First-principles data

With r2SCAN+rVV10, we obtain for the (20-21) surface of TiNb2 (space group P-3m1) a surface energy of 2.48 J m⁻².